- wurtzite SiGe(11-20), film thickness: 3.9 Å, termination: H: rev-vdW-DF2 CBM depth below vacuum 2.6 eV
- ThTe2I2 [C2/m, monoclinic], ultrathin sheet, 3 layers thick: PBEsol CBM depth below vacuum 4.4 eV
- ZrHfS4 [P2/m, monoclinic], ultrathin sheet, 3 layers thick: PBE+D3(BJ) CBM depth below vacuum 5.3 eV
- AlScN2(110) [P4/mmm, tetragonal], 10.7 Å thick film: HSE06 CBM depth below vacuum 1.7 eV
- Sn3S2Se4 [Cm, monoclinic], ultrathin sheet, layer count 1: LDA (remark: doubtful) CBM depth below vacuum 5.3 eV
- Zr3Hf2S10, ultrathin sheet: r²SCAN CBM depth below vacuum 5.2 eV
- ZnBeSe2(11-20) [P3m1, trigonal], 5.8 Å thick film: RPBE CBM depth below vacuum 3.0 eV
- BiSrO2I(100) [Cmcm, orthorhombic], 8.8 Å thick film: PBEsol CBM depth below vacuum 4.5 eV
- Cd2AsCl(11-20) [P3m1, trigonal], 6.8 Å thick film: PBE+D3(BJ) CBM depth below vacuum 4.2 eV
- Sn2Ge2SSe3 [Pm, monoclinic], ultrathin sheet, 2 layers thick: HSE06@PBE (remark: doubtful) CBM depth below vacuum 3.9 eV
- Ba2LaNbO6 [C2/m], (010) surface, 12.3 Å film: PBEsol CBM depth below vacuum 1.8 eV
- Ga3Al2P2As3 [R3m], (11-20) surface, 6.0 Å film: SCAN CBM depth below vacuum 4.9 eV
- AlInN2(110) [I-42d, tetragonal], 5.0 Å thick film: PBE CBM depth below vacuum 4.3 eV
- SnSiO4 [Cmmm], (010) surface, 6.4 Å film: r²SCAN CBM depth below vacuum 5.5 eV
- SnZnO3(001) [C2/m, monoclinic], 15.1 Å thick film: PBE CBM depth below vacuum 5.8 eV
- NiAs-type MgTe(10-10), 10.9 Å thick film: LDA CBM depth below vacuum 5.0 eV
- BiSb3Se4Te2, neutral Se vacancy (site 2 of 4) in a sheet, 20-atom cell: HSE06@PBE CBM depth below vacuum 4.3 eV
- NaCl-type GaN(001), 12.8 Å thick film: WC CBM depth below vacuum 4.7 eV [experimental value: GaN (P63mc): electron affinity 4.1 eV (n-type)]
- MoTe2, sheet: LDA CBM depth below vacuum 3.9 eV
- Hg3Cd2ZnS3Te3(010) [Cm, monoclinic], 19.5 Å thick film: PBEsol CBM depth below vacuum 5.0 eV
- IrNa4O4(001) [I4/m, tetragonal], 4.8 Å thick film: r²SCAN CBM depth below vacuum 2.6 eV
- α-LiAlO2 [R-3m], (11-20) surface, 7.1 Å film: PBE CBM depth below vacuum 2.4 eV
- columbite TiO2(100), 4.6 Å thick film: PBE CBM depth below vacuum 4.8 eV [experimental value: TiO2 (rutile, P42/mnm): electron affinity 3.9 eV (approximate)]
- wurtzite AlP [P63mc], (10-10) surface, 10.0 Å film: PBEsol CBM depth below vacuum 3.9 eV
- MgO(110) [Fm-3m, cubic], 14.9 Å thick film: HSE06@PBE CBM depth below vacuum 2.3 eV [experimental value: MgO (Fm-3m): electron affinity 1 eV]
- BiSbTe3 [R3m, rhombohedral], ultrathin sheet, layer count 1: r2SCAN+D4 (remark: doubtful) CBM depth below vacuum 4.2 eV
- orthorhombic Sb2Se3, ultrathin sheet, 2 layers thick: rev-vdW-DF2 CBM depth below vacuum 4.5 eV [experimental value: Sb2Se3 (Pnma): electron affinity 4.15 eV]
- SnSi3C4 [P3m1], (11-20) surface, 8.1 Å film: PBE+D3 CBM depth below vacuum 4.7 eV
- LaAgO2 [R-3m], (11-20) surface, 7.6 Å film: PBEsol CBM depth below vacuum 1.7 eV
- cubic TaYBa2O6(110), 6.0 Å thick film: PBE CBM depth below vacuum 2.8 eV
- SbPO4(010) [P2_1/m, monoclinic], 18.2 Å thick film: HSE06@PBE (remark: doubtful) CBM depth below vacuum 2.7 eV
- AlGaAsSb(010) [Cm, monoclinic], 4.2 Å thick film: r²SCAN CBM depth below vacuum 3.7 eV